First-principles data

lone Cu ad-atom on Os(0001) by r2SCAN+rVV10 (remark: this method missed its lab check on metal adatoms) -> adsorption energy relative to the free atom (negative = bound) -3.859 eV
a single Pd adatom on Ru(0001), with a full layer of H in fcc hollows by RPBE (remark: the same calculation in r2SCAN+rVV10 missed its lab check on metal adatoms) -> adsorption energy relative to the free atom (negative = bound) -2.359 eV